crystal & symmetry & case & method & remark & result \\
\hline
BaMg2AuSi & Fmm2, #42 & - & LDA & - & DOS within ~0.4 eV of EF 0.418 states/eV per atom \\
VCrMnGe & F-43m, #216 & neutral vanadium-on-Ge antisite, 32 atoms per supercell, pure elements as reference & r²SCAN & doubtful & formation energy E_f -0.5 eV \\